When a neutral missing O atom (5-fold site) in Ca6O8Ru [I4/mmm] (calculated in a cell of 30 atoms) is calculated with DFT (PBEsol), the largest shift of a host atom is 0.452 Å.
We ran HSE06 hybrid DFT on Cr4Fe [C2/m] and found that its density of states within about 0.2 eV of the Fermi level is 0.380 states/eV per atom, its spin polarisation near the Fermi level is 6.96 % and its largest spin moment on one atom is 3.014 μB.
We ran MVS on a neutral Ti antisite on the Ru site (next to 4 Al, 1 Nb and 3 Ti) in Al3NbRu6Ti2 [C2/m] (calculated in a cell of 24 atoms) and found that its density of states within about 0.4 eV of the Fermi level is 0.497 states/eV per atom.
When ordered Hf0.5Ti0.5ZrCoSi2 [C222] is calculated with N12, the volume is 15.5 Å³/atom.
When a Ta atom occupying a W lattice site in a sheet of tungsten(IV) selenide (WSe2) (1 of 12 replaced) is calculated with DFT-LDA, the calculated widest gap near the Fermi level is 1.441 eV and the calculated gap between filled and empty levels is 0.000 eV.
When a Pd atom occupying a Pt lattice site (next to 3 Al and 6 Hf) in AlHfPt [P-62m] (1 of 9 replaced) is calculated with DFT (PBEsol), the substitution energy is 0.85 eV.
We ran r2SCAN meta-GGA on a (10-10)-oriented film of GeNi3Si2Ti3 (roughly 10 angstroms thick, using the ordered phase's crystallographic axes, outermost silicon atoms replaced by tin) and found that its work function is 4.00 eV.
We ran r²SCAN+SOC on a neutral Ir antisite on the Zn site (next to 4 Ir and 6 Zn) in Ir4SrZn8 [C2/m] (26-atom cell, μ_i = μ_i(pure element)) (remark: doubtful: it includes the strain energy of another functional's geometry) and found that its defect formation energy is 0.56 eV.
When a (11-20)-oriented film of BaCu2Rh (roughly 8 angstroms thick, using the ordered phase's crystallographic axes, outermost copper atoms replaced by palladium) is calculated with r2SCAN meta-GGA, the density of states within about 0.2 eV of the Fermi level is 0.673 states/eV per atom.
When IrRh2S8 [P-1] is calculated with DFT (PBEsol), the volume is 16.1 Å³/atom.
We ran r2SCAN meta-GGA on MnSe8Ti4 [F-43m] (remark: without LO-TO splitting) and found that its top optical phonon is 286 cm-1.
When a CoFe2Ni(11-20) slab [R3m] (slab thickness = 4.9 Å) is calculated with r²SCAN+rVV10, the largest spin moment on one atom is 3.220 μB.